Compound & Case & Functional & Remark & Result \\
\hline
an isolated pair of neutral Re and Tl atoms & lowest electronic state found, relative to the separate atoms & scalar-relativistic r2SCAN & not checked against measurements; lacks spin-orbit coupling, which matters here & E_int at R = 2 Å 3.815 eV; E_int at R = 2.2 Å 0.651 eV; E_int at R = 2.4 Å -0.665 eV; E_int at R = 2.6 Å -1.265 eV \\
single gas-phase pair of neutral Hf and Tl atoms & lowest electronic state found, relative to the separate atoms & scalar-relativistic ωB97M-V & not checked against measurements & E_int at R = 1 Å 326.7 eV; E_int at R = 1.1 Å 208.3 eV \\